Simulation summary

* individual Rh atom on the (10-10) surface of Ru: PBEsol minimum adatom–Ru distance at the TS of the lowest-barrier hop 2.33 Å, height h at the TS of the most favorable hop, above the top atom of the clean surface 1.49 Å, q_Bader(TS), lowest-barrier hop -0.17 e, abs(m_s) of the adatom from Hirshfeld partitioning, saddle point of the lowest-barrier hop 0.00 μB
* a single Mo adatom on Cu(100) with Ru in a quarter of its top layer: PBEsol (remark: the added element's arrangement is assumed) minimum adatom–Ru distance at the TS of the lowest-barrier hop 2.20 Å, height h at the TS of the most favorable hop, above the top atom of the clean surface 1.35 Å, q_Bader(TS), lowest-barrier hop 0.49 e, abs(m_s) of the adatom from Hirshfeld partitioning, saddle point of the lowest-barrier hop 0.71 μB
* a single Al adatom on bare RuAl(110): rev-vdW-DF2 minimum adatom–Ru distance at the TS of the lowest-barrier hop 2.31 Å, height h at the TS of the most favorable hop, above the top atom of the clean surface 2.28 Å, q_Bader(TS), lowest-barrier hop 0.77 e, abs(m_s) of the adatom from Hirshfeld partitioning, saddle point of the lowest-barrier hop 0.00 μB
* a single Cu adatom on Ta(110) with Ru in a quarter of its top layer: r²SCAN+rVV10 (remark: the added element's arrangement is assumed) shortest distance to an Ru atom at the most stable adsorption site 2.49 Å, height above the topmost atom of the clean surface at the most stable adsorption site 1.74 Å, Bader partial charge at the energetically preferred site -0.34 e, magnitude of the Hirshfeld atomic spin population N↑ − N↓ of the adatom at the minimum-energy site 0.00 μB
* isolated W adatom on W(110) with in-surface Ru at a concentration of 1/4 ML: r²SCAN+rVV10 (remark: the added element's arrangement is assumed) shortest distance to an Ru atom at the most stable adsorption site 2.36 Å, height above the topmost atom of the clean surface at the most stable adsorption site 1.60 Å, Bader partial charge at the energetically preferred site -0.03 e, magnitude of the Hirshfeld atomic spin population N↑ − N↓ of the adatom at the minimum-energy site 0.00 μB